Ba2NF in R-3m, +0.8% biaxial strain in the (0001) plane by BLYP => calculated minimum vertical band gap 1.272 eV
Ti$_3$Ir$_2$PtAl$_3$ in P-62m by r2SCAN => cell volume per atom 15.3 Å³ per atom